DFT results

According to B2GP-PLYP-D3(BJ)//ωB97X-D3(BJ), the reaction Ir(CO)(NO)(g) + e⁻ → Ir(CO)(g) + NO⁺(g) + 2e⁻ (remark: not checked against measurements) has a thermochemical threshold at 0 K of 12.35 eV.